CoCr3 [#223] by r2SCAN → bulk modulus 131 GPa
Cu3PtPd2 [#65] by r2SCAN → resistivity times mean free path along worst axis 11.4 ×10⁻¹⁶ Ω m²
V4O5F7 [#1] by HSE06 → sizes of the largest moments within atomic spheres (V) 0.74 μB, sizes of the largest moments within atomic spheres (O) 0.12 μB
ZnEuCl4 [#88] by r²SCAN+rVV10 → electron density of states mass 0.32 m_e, effective density of conduction states at 300 K 4.6e+18 per cm³, distance to the next conduction band of its spin 0.97 eV, distance to the conduction bottom of the other spin 0.15 eV, distance to the next valence band of its spin 0.00 eV
Mn2AgRb3Cl9 [#164] by r²SCAN+U+rVV10 → volume 25.4 Å³/atom
AuBaSi [#198] by r2SCAN → shear modulus 25.6 GPa, Young's modulus 67.6 GPa, Poisson ratio 0.32, density 7.57 g/cm³, hydrostatic bulk modulus 62.8 GPa, universal anisotropy index 0.28
Ti3CSe [#63] by r2SCAN → field gradient Vzz (C) -0.58 ×10²¹ V/m², field gradient's asymmetry (C) 0.06, field gradient Vzz (Se) -7.76 ×10²¹ V/m², field gradient's asymmetry (Se) 0.73
Ga9Rh3Eu2 [#63] by r2SCAN → mean Bader charge (Eu) 1.26 e, mean Bader charge (Rh) -1.02 e, mean Bader charge (Ga) 0.06 e